DFT results

WC predicts that the orthorhombic CuO$_2$Sr (001) surface (film 8.0 angstroms in thickness) has an ionisation energy of 3.67 eV.